Computed values

| formula | space group | method | mass density [g/cm^3] | measured |
|---|---|---|---|---|
| FeF3 | Im-3, cubic | r2SCAN+U | 3.50 | FeF3 (R-3c): density 3.52 g/cm³ (293 K) |